Simulation summary

Within r²SCAN, cubic Ta (space group Im-3m) (compressed along the [110] axis, cell otherwise free to relax) is found to have a transverse strain perpendicular to the loading direction and to [001] at 11.2% compressive strain of 3.2 %, a transverse strain perpendicular to the loading direction and to [001] at 12% compressive strain of 3.2 %, a transverse strain perpendicular to the loading direction and to [001] at 12.5% compressive strain of 3.2 %, a transverse strain perpendicular to the loading direction and to [001] at 13% compressive strain of 3.2 % and a transverse strain perpendicular to the loading direction and to [001] at 14% compressive strain of 3.1 %.